Task: estimate the DFT (r2SCAN) result for cubic Ba₄BiSn₃O₁₂ (Im-3m).
Answer: Ba 5d contribution to N(E_F) in states per eV per Ba atom 0.002, Bi 6s contribution to N(E_F) in states per eV per Bi atom 0.76, Bi 6p contribution to N(E_F) in states per eV per Bi atom 0.003, Sn 5s contribution to N(E_F) in states per eV per Sn atom 0.045, Sn 5p contribution to N(E_F) in states per eV per Sn atom 0.053 and O 2p contribution to N(E_F) in states per eV per O atom 0.13

Q: What does DFT (r2SCAN) give for monoclinic La₆Ir₃Au₂ (C2/m)?
A: The La 5d contribution to N(E_F) in states per eV per La atom is 0.58, the La 4f contribution to N(E_F) in states per eV per La atom is 0.060, the Ir 5d contribution to N(E_F) in states per eV per Ir atom is 0.081 and the Au 5d contribution to N(E_F) in states per eV per Au atom is 0.023.

Q: What does DFT (r2SCAN) give for orthorhombic Hf₆CoPt₂ (Amm2)?
A: The Hf 5d contribution to N(E_F) in states per eV per Hf atom is 0.91, the Co 3d contribution to N(E_F) in states per eV per Co atom is 0.44 and the Pt 5d contribution to N(E_F) in states per eV per Pt atom is 0.21.

Q: What does DFT (r2SCAN) give for tetragonal Mg₃ZrAu₄ (P4/mmm)?
A: The Zr 4d contribution to N(E_F) in states per eV per Zr atom is 1.04 and the Au 5d contribution to N(E_F) in states per eV per Au atom is 0.067.

Q: What does r2SCAN+rVV10 give for tetragonal BaRhAuSb₂ (P4/nmm)?
A: The Ba 5d contribution to N(E_F) in states per eV per Ba atom is 0.29, the Rh 4d contribution to N(E_F) in states per eV per Rh atom is 0.50, the Au 5d contribution to N(E_F) in states per eV per Au atom is 0.10, the Sb 5s contribution to N(E_F) in states per eV per Sb atom is 0.047 and the Sb 5p contribution to N(E_F) in states per eV per Sb atom is 0.42.

Task: estimate the DFT (r2SCAN) result for tetragonal NiRhGa₂ (P4/mmm).
Answer: Ni 3d contribution to N(E_F) in states per eV per Ni atom 0.40, Rh 4d contribution to N(E_F) in states per eV per Rh atom 0.44, Ga 4s contribution to N(E_F) in states per eV per Ga atom 0.028 and Ga 4p contribution to N(E_F) in states per eV per Ga atom 0.20

Q: What does DFT (r2SCAN) give for triclinic Ag₆In₃Ga₂ (P-1)?
A: The Ag 4d contribution to N(E_F) in states per eV per Ag atom is 0.045, the In 5s contribution to N(E_F) in states per eV per In atom is 0.11, the In 5p contribution to N(E_F) in states per eV per In atom is 0.36, the Ga 4s contribution to N(E_F) in states per eV per Ga atom is 0.079 and the Ga 4p contribution to N(E_F) in states per eV per Ga atom is 0.32.

Q: What does DFT (r2SCAN) give for tetragonal YHfGe (I4/mmm)?
A: The Y 4d contribution to N(E_F) in states per eV per Y atom is 0.63, the Hf 5d contribution to N(E_F) in states per eV per Hf atom is 1.06, the Ge 4s contribution to N(E_F) in states per eV per Ge atom is 0.007 and the Ge 4p contribution to N(E_F) in states per eV per Ge atom is 0.17.

Q: What does DFT (r2SCAN) give for monoclinic Ba₃Pt₄In₇ (C2/m)?
A: The Ba 5d contribution to N(E_F) in states per eV per Ba atom is 0.41, the Pt 5d contribution to N(E_F) in states per eV per Pt atom is 0.20, the In 5s contribution to N(E_F) in states per eV per In atom is 0.055 and the In 5p contribution to N(E_F) in states per eV per In atom is 0.41.

Task: estimate the DFT (r2SCAN) result for orthorhombic Ca₂RhCuSn₄ (Amm2).
Answer: Ca 3d contribution to N(E_F) in states per eV per Ca atom 0.28, Rh 4d contribution to N(E_F) in states per eV per Rh atom 0.35, Cu 3d contribution to N(E_F) in states per eV per Cu atom 0.098, Sn 5s contribution to N(E_F) in states per eV per Sn atom 0.063 and Sn 5p contribution to N(E_F) in states per eV per Sn atom 0.31

Task: estimate the DFT (r2SCAN) result for tetragonal Fe₂TiSi (P4/mmm).
Answer: Fe 3d contribution to N(E_F) in states per eV per Fe atom 0.10, Ti 3d contribution to N(E_F) in states per eV per Ti atom 0.007 and Si 3p contribution to N(E_F) in states per eV per Si atom 0.004

Task: estimate the DFT (r2SCAN) result for MnIn4SnS8 (R3m).
Answer: Mn 3d contribution to N(E_F) in states per eV per Mn atom 0.12, In 5s contribution to N(E_F) in states per eV per In atom 0.037, In 5p contribution to N(E_F) in states per eV per In atom 0.012, Sn 5s contribution to N(E_F) in states per eV per Sn atom 0.13, Sn 5p contribution to N(E_F) in states per eV per Sn atom 0.069 and S 3p contribution to N(E_F) in states per eV per S atom 0.059

Q: What does DFT (r2SCAN) give for tetragonal WRu₄Al₃ (I4/mmm)?
A: The W 5d contribution to N(E_F) in states per eV per W atom is 0.27, the Ru 4d contribution to N(E_F) in states per eV per Ru atom is 0.34 and the Al 3p contribution to N(E_F) in states per eV per Al atom is 0.088.

Task: estimate the DFT (r2SCAN) result for CaMg2Au2Ga2 (R-3m).
Answer: Ca 3d contribution to N(E_F) in states per eV per Ca atom 0.38, Au 5d contribution to N(E_F) in states per eV per Au atom 0.073, Ga 4s contribution to N(E_F) in states per eV per Ga atom 0.033 and Ga 4p contribution to N(E_F) in states per eV per Ga atom 0.58

Task: estimate the DFT (r2SCAN) result for orthorhombic DyMnSi (Pnma).
Answer: Dy 5d contribution to N(E_F) in states per eV per Dy atom 1.00, Mn 3d contribution to N(E_F) in states per eV per Mn atom 0.77 and Si 3p contribution to N(E_F) in states per eV per Si atom 0.15

Task: estimate the DFT (r2SCAN) result for orthorhombic Ca₃Zn₂Ga₉ (Immm).
Answer: Ca 3d contribution to N(E_F) in states per eV per Ca atom 0.33, Zn 3d contribution to N(E_F) in states per eV per Zn atom 0.012, Ga 4s contribution to N(E_F) in states per eV per Ga atom 0.071 and Ga 4p contribution to N(E_F) in states per eV per Ga atom 0.24

Q: What does DFT (r2SCAN) give for orthorhombic La₃YIn₂ (Pmc2₁)?
A: The La 5d contribution to N(E_F) in states per eV per La atom is 0.95, the La 4f contribution to N(E_F) in states per eV per La atom is 0.11, the Y 4d contribution to N(E_F) in states per eV per Y atom is 1.01, the In 5s contribution to N(E_F) in states per eV per In atom is 0.024 and the In 5p contribution to N(E_F) in states per eV per In atom is 0.42.

Task: estimate the DFT (r2SCAN) result for Ca2IrPd3Ga4 (P-4m2).
Answer: Ca 3d contribution to N(E_F) in states per eV per Ca atom 0.33, Ir 5d contribution to N(E_F) in states per eV per Ir atom 0.32, Pd 4d contribution to N(E_F) in states per eV per Pd atom 0.17, Ga 4s contribution to N(E_F) in states per eV per Ga atom 0.060 and Ga 4p contribution to N(E_F) in states per eV per Ga atom 0.45

Q: What does DFT (r2SCAN) give for hexagonal BaInSi (P6₃/mmc)?
A: The Ba 5d contribution to N(E_F) in states per eV per Ba atom is 0.74, the In 5s contribution to N(E_F) in states per eV per In atom is 0.025, the In 5p contribution to N(E_F) in states per eV per In atom is 0.32 and the Si 3p contribution to N(E_F) in states per eV per Si atom is 0.26.

Task: estimate the DFT (r2SCAN) result for orthorhombic Hf₃Rh₅ (Cmmm).
Answer: Hf 5d contribution to N(E_F) in states per eV per Hf atom 0.19 and Rh 4d contribution to N(E_F) in states per eV per Rh atom 0.46

Q: What does DFT (r2SCAN) give for orthorhombic RuCuZn₃ (Cmcm)?
A: The Ru 4d contribution to N(E_F) in states per eV per Ru atom is 0.95, the Cu 3d contribution to N(E_F) in states per eV per Cu atom is 0.10 and the Zn 3d contribution to N(E_F) in states per eV per Zn atom is 0.012.

Q: What does DFT (r2SCAN) give for orthorhombic CaPt₅Ga₂ (Immm)?
A: The Ca 3d contribution to N(E_F) in states per eV per Ca atom is 0.14, the Pt 5d contribution to N(E_F) in states per eV per Pt atom is 0.28, the Ga 4s contribution to N(E_F) in states per eV per Ga atom is 0.065 and the Ga 4p contribution to N(E_F) in states per eV per Ga atom is 0.21.

Task: estimate the DFT (r2SCAN) result for tetragonal MgPd₂In (P4/mmm).
Answer: Pd 4d contribution to N(E_F) in states per eV per Pd atom 0.21, In 5s contribution to N(E_F) in states per eV per In atom 0.089 and In 5p contribution to N(E_F) in states per eV per In atom 0.45

Q: What does DFT (r2SCAN) give for hexagonal TiTaSnC (P-6m2)?
A: The Ti 3d contribution to N(E_F) in states per eV per Ti atom is 0.89, the Ta 5d contribution to N(E_F) in states per eV per Ta atom is 0.90, the Sn 5s contribution to N(E_F) in states per eV per Sn atom is 0.050, the Sn 5p contribution to N(E_F) in states per eV per Sn atom is 0.21 and the C 2p contribution to N(E_F) in states per eV per C atom is 0.078.

Q: What does DFT (r2SCAN) give for tetragonal ZrCuGaGe (P4/nmm)?
A: The Zr 4d contribution to N(E_F) in states per eV per Zr atom is 1.00, the Cu 3d contribution to N(E_F) in states per eV per Cu atom is 0.14, the Ga 4s contribution to N(E_F) in states per eV per Ga atom is 0.032, the Ga 4p contribution to N(E_F) in states per eV per Ga atom is 0.39, the Ge 4s contribution to N(E_F) in states per eV per Ge atom is 0.034 and the Ge 4p contribution to N(E_F) in states per eV per Ge atom is 0.19.

Q: What does DFT (r2SCAN) give for trigonal Rb₃NaCa₂F₉ (P-3m1)?
A: The Ca 3d contribution to N(E_F) in states per eV per Ca atom is 0.011 and the F 2p contribution to N(E_F) in states per eV per F atom is 1.38.

Task: estimate the DFT (r2SCAN) result for orthorhombic CaMgGe₂ (Pnma).
Answer: Ca 3d contribution to N(E_F) in states per eV per Ca atom 0.48, Ge 4s contribution to N(E_F) in states per eV per Ge atom 0.067 and Ge 4p contribution to N(E_F) in states per eV per Ge atom 0.43

Task: estimate the DFT (r2SCAN) result for tetragonal La₂Au₄Al₃Si (P-4m2).
Answer: La 5d contribution to N(E_F) in states per eV per La atom 1.02, La 4f contribution to N(E_F) in states per eV per La atom 0.10, Au 5d contribution to N(E_F) in states per eV per Au atom 0.12, Al 3p contribution to N(E_F) in states per eV per Al atom 0.46 and Si 3p contribution to N(E_F) in states per eV per Si atom 0.26

Task: estimate the DFT (r2SCAN) result for monoclinic Ta₃H₂ (C2/m).
Answer: Ta 5d contribution to N(E_F) in states per eV per Ta atom 0.58 and H 1s contribution to N(E_F) in states per eV per H atom 0.010

Q: What does DFT (r2SCAN) give for tetragonal EuRuRhGe₂ (I-4m2)?
A: The Eu 5d contribution to N(E_F) in states per eV per Eu atom is 0.27, the Eu 4f contribution to N(E_F) in states per eV per Eu atom is 1.35, the Ru 4d contribution to N(E_F) in states per eV per Ru atom is 0.59, the Rh 4d contribution to N(E_F) in states per eV per Rh atom is 0.25, the Ge 4s contribution to N(E_F) in states per eV per Ge atom is 0.032 and the Ge 4p contribution to N(E_F) in states per eV per Ge atom is 0.20.

Q: What does DFT (r2SCAN) give for Sc4NBrCl4 (C2/m)?
A: The Sc 3d contribution to N(E_F) in states per eV per Sc atom is 0.15, the N 2p contribution to N(E_F) in states per eV per N atom is 0.005, the Br 4p contribution to N(E_F) in states per eV per Br atom is 0.007 and the Cl 3p contribution to N(E_F) in states per eV per Cl atom is 0.005.

Q: What does DFT (r2SCAN) give for tetragonal FeRh₄Zn₂Si (P4/mmm)?
A: The Fe 3d contribution to N(E_F) in states per eV per Fe atom is 0.23, the Rh 4d contribution to N(E_F) in states per eV per Rh atom is 0.17, the Zn 3d contribution to N(E_F) in states per eV per Zn atom is 0.007 and the Si 3p contribution to N(E_F) in states per eV per Si atom is 0.091.